Pb5Sn2Se7 (space group Immm), Immm order with 29% unlike pairs / r2SCAN / energy measured from that of the Immm ordering with an unlike-pair fraction of 43%: -0.166 meV/atom